Computed values

compound  method  remark  energy of the surface-bond-breaking configuration relative to the lowest-energy intact configuration [eV]
a 2-atom Cu cluster on Ru(0001), with a full layer of H in fcc hollows  r²SCAN+rVV10  this method missed its lab check; reactions weren't searched for, so a lower one may exist  -0.75
Cu_2 on Cl-terminated Si(100)-(2×1), one Cl per dimer atom  r²SCAN+rVV10  this method missed its lab check; reactions weren't searched for, so a lower one may exist  -1.17